DFT results

Within r2SCAN+rVV10, the reaction NMe2* → MeN=CH2* + H* (ligand's decomposition on a metal; following HNMe2 → NMe2* + H) on clean tantalum (110) surface (surface supercell of 1.23 nm²) (remark: not checked against measurements; other bonds change too; the starting surface has a lower form) is found to have a reaction energy ΔE of -3.02 eV.